First-principles data

Crystal  Symmetry  Case  Method  Remark  Result
amorphous InGaZnO4 (cooled at 270 K/ps)  -  Ga atom (bonded to 5 O; to 4 O without the defect; 3.33 Å from the defect) at an O vacancy (charge +2; the missing O was bonded to 1 Ga and 2 Zn; nearest metals Zn at 2.2 Å, Zn at 2.4 Å, Ga at 2.5 Å, Ga at 2.7 Å and Ga at 2.7 Å)  r2SCAN  not checked against measurements; a learned potential made the glass; includes a lasting rearrangement of the glass; without the cell's charged background, about 0.2 eV higher per unit of positive charge; with the core hole its sign may differ  initial-state Ga 1s binding-energy shift (relative to its element's mean in the defect-free film) 0.01 eV; initial-state Ga 1s binding-energy shift (relative to the same atom without the defect) 0.21 eV
HCHO adsorbed on α-cristobalite SiO2(101) with 2.4 OSiMe3 and 2.4 OH per nm²  -  coverage 0.61 per nm², reacted: C2H5O (with CH3 from the surface, on Si)  ωB97M-V//r2SCAN+rVV10  not checked against measurements; one of several forms of this termination; other products may be lower  reactive adsorption energy from the gas (negative if exothermic) -2.31 eV
bare Ru(0001)  -  bis(ethylcyclopentadienyl)ruthenium adsorbed on a full inhibitor layer of 1,2-ethanedithiol (bound by ethanedithiol → C2H5S2* + ½ H2; 3.2 per nm²), less one molecule per cell,, 1.57 nm² cell  r2SCAN+rVV10  not checked against measurements  molecular adsorption energy (negative if bound) -1.24 eV
wurtzite AlN  P6₃mc, #186  substitutional Zn impurity at the Al site, total spin moment of 2 μB in the +1 charge state and 1 μB in the 0 charge state  HSE06  such values missed their lab check  emission width at 0 K (electron capture at charge +1) 0.44 eV